Calculations on 2H-CuAlO2 (space group P63/mmc) (+1% biaxial strain in the (0001) plane) with rigid-ion Morse (force field) yield an energy relative to the unstrained cell of 2.317 meV/atom and a mean in-plane stress, positive in tension of 3.702 GPa.
With r2SCAN, we obtain for Sn2Si4C5Ge (space group P3m1, no. 156) (under biaxial strain of +3.6% in the (10-10) plane) a volume of 14.5 Å³ per atom.
Calculations on NbTa (space group Pm-3m, no. 221) with MACE-MPA-0 (machine-learned potential) yield a formation energy of 0.00 eV per atom.
Calculations on GeSi3O8 (space group P3) (+1.2% biaxial strain in the (0001) plane) with PET-OMAD-S (machine-learned potential) yield a volume of 16.7 Å³ per atom.
With PBEsol, we obtain for LaSi6 (space group P4/nbm) a volume of 17.6 Å³ per atom.
Calculations on rutile-type IrO2 with PBE yield a density of states within about 0.2 eV of the Fermi level of 0.469 states/eV per atom.
Calculations on GeHf5N8 (space group Pm, no. 6) with PET-OMAD-S+D3(BJ) (machine-learned potential) (remark: without LO-TO splitting) yield a highest zone-center phonon of 886 cm⁻¹.
Calculations on La2LuTaO7 (space group Cmmm) with SevenNet-0+D3(BJ) (machine-learned potential) yield a formation energy of -3.40 eV per atom.